Si-I, pair made of substitutional tin and carbon at an interstitial site (Sn_Si–C_i), N↑ − N↓ equivalent to 1 μB at q = +1 and 0 μB at q = 0
functional: DD-r2SCAN
(+/0) charge transition level above the VBM: 0.33 eV
(+/0) charge transition level below the CBM: 0.82 eV

excess Mo atom in non-crystalline Y2O3, average of the lowest-energy sites of the cells
functional: HSE06 on r2SCAN geometries
remark: not checked against measurements; a learned potential made the glass
(6+/5+) charge transition level above the VBM: 1.72 eV
(5+/4+) charge transition level above the VBM: 1.90 eV
(4+/3+) charge transition level above the VBM: 2.78 eV

HfO2 [Pca21, No. 29], arsenic-for-oxygen substitution (As_O), at the 4a Wyckoff position with 3 Hf + 1 O neighbours, average distance 2.21 Å
functional: r2SCAN with HSE06 band edges
remark: an unsure finite-size correction; the host's gap may be too narrow; this method missed its lab check
(7+/5+) charge transition level above the VBM: 1.69 eV
(7+/5+) charge transition level below the CBM: 4.39 eV

ordered Hf0.5Zr0.5O2 [P-1, No. 2], fluorine at an interstitial site (F_i), alloy with an ordered atomic arrangement
functional: G₀W₀@r2SCAN + r2SCAN relaxation energies
remark: a lower state may be missing; a charge may not be stable; the host's gap may be too narrow; the carriers probably lie mostly on the host's atoms; the guest may have taken a host atom's site; not converged with the cell's size; not checked against measurements
(3+/2+) charge transition level above the VBM: 0.76 eV

2H-AlN, pair made of a beryllium-for-aluminum substitution and a nitrogen-site vacancy (Be_Al–V_N), N↑ − N↓ equivalent to 0 μB at q = 0 and 1 μB at q = -1
functional: r2SCAN
remark: this method missed its lab check
(0/−) charge transition level above the VBM: 4.47 eV
(0/−) charge transition level below the CBM: 0.43 eV

diamond-cubic Ge [Fd-3m, No. 227], pair made of a vacancy and a vacancy (V_Ge–V_Ge), charge-state-specific ground-state geometry
functional: DD-r2SCAN
remark: the spin is unsure
(0/2−) charge transition level above the VBM: 0.13 eV
pressure coefficient of ε(0/-2) − EV: -8 meV/GPa
shift per unit pressure of the (0/-2) trap depth measured from the conduction band edge, EC − ET: 57 meV/GPa

alpha-quartz O2Si [P3221, No. 154], pair made of a sulfur-for-oxygen substitution and hydrogen at an interstitial site (S_O–H_i), net spin moment: 1 μB for charge 0, 0 μB for charge -1, metastable defect configuration for charge 0
functional: DD-r2SCAN
remark: one charge is never the lowest (negative U)
(0/−) charge transition level above the VBM: 5.91 eV
(0/−) charge transition level below the CBM: 4.67 eV

ordered Ga0.5Al0.5Sb [P-4m2, No. 115], lead-for-gallium substitution (Pb_Ga), alloy with an ordered atomic arrangement
functional: DD-RSH-CAM
remark: not converged with the cell's size; spin-orbit coupling matters here, and is left out; a charge may not be stable; this method missed its lab check
(+/0) charge transition level above the VBM: 0.92 eV
(+/0) charge transition level below the CBM: 0.24 eV
(0/−) charge transition level above the VBM: 1.11 eV
(0/−) charge transition level below the CBM: 0.05 eV